Simulation summary

Calculations on an O atom (neighbours Ga at 1.88 Å (which has 4 O), Zn at 1.98 Å (4 O), In at 2.11 Å (5 O)) in amorphous InGaZnO4 generated with a cooling rate of 270 K/ps (pristine, quenched model 7) with LAK ΔSCF on r²SCAN geometries (remark: not checked against measurements; a learned potential made the glass) yield an EB(O 1s) − ⟨EB(O 1s, defect-free film)⟩ of -0.04 eV.